First-principles data

formula & system & theory & remark & log10(r$_{net}$ / s⁻¹) per site at 150 °C, competing reactions neglected & log10(r$_{net}$ / s⁻¹) per site at 250 °C, competing reactions neglected & log10(r$_{net}$ / s⁻¹) per site at 350 °C, competing reactions neglected \\
\hline
Cu(111) (clean surface) & reaction [C5H4N]* + Ru(EtCp)2 → EtCp* + [C5H4N]Ru(EtCp)* (Ru(EtCp)2 = bis(ethylcyclopentadienyl)ruthenium) at a full inhibitor layer of pyridine (bound by pyridine → C5H4N* + ½ H2; 4.7 per nm²), 1.48 nm² supercell, gas pressure 10 Pa & transition-state theory on optB88-vdW//r2SCAN+rVV10 & not checked against measurements; from a constrained structure, not a true saddle; the final products' energy is unknown; with estimated vibrations & -64.2 & -52.0 & -43.7 \\
Mo(110) (clean surface) & reaction SiH2(NEt2)2 → SiH(NEt2)2* + H* (SiH2(NEt2)2 = bis(diethylamino)silane) at a full inhibitor layer of butanethiol (bound by BuSH → C4H9S* + ½ H2; 5.9 per nm²), 1.54 nm² supercell, gas pressure 10 Pa & transition-state theory on rev-vdW-DF2//r2SCAN+rVV10 & not checked against measurements; a surface atom is drawn up, over an unknown barrier; from a constrained structure, not a true saddle; the final products' energy is unknown; with estimated vibrations & -76.6 & -62.6 & -53.0 \\